fully strained Al0.25Ga0.75N on (0001) GaN, N vacancy (charge -1; 1.6 Å into the GaN from the interface at the Ga face (0001) of GaN; nearest its centre are Ga at 1.8 Å, Ga at 1.8 Å and Ga at 1.8 Å) in a stack
functional: PBEsol on HSE06 geometries
remark: atoms' shifts narrowly missed their lab check; one small model of the interface; the alloy is an ordered stand-in
mean defect-induced chemical shift of the gallium 2p binding energy (initial state, 3 atoms, lower-valued of 2 environments at 1.8 Å from the defect centre): -0.30 eV
defect-induced initial-state Ga 2p binding-energy shift for one atom 1.8 Å from the defect center (higher-valued of 2 site types at that distance): -0.25 eV
defect-induced N 1s core-level binding energy shift (initial-state approximation, mean of 3 atoms at 3.0 Å from the defect centre): -0.19 eV
defect-induced N 1s core-level binding energy shift (initial-state approximation, mean of 2 atoms at 3.1 Å from the defect centre): -0.26 eV
initial-state contribution to the defect-induced Ga 2p binding-energy shift of an atom 3.2 Å from the defect's center: -0.38 eV
defect-induced N 1s core-level binding energy shift (initial-state approximation, mean of 2 atoms at 3.2 Å from the defect centre): -0.43 eV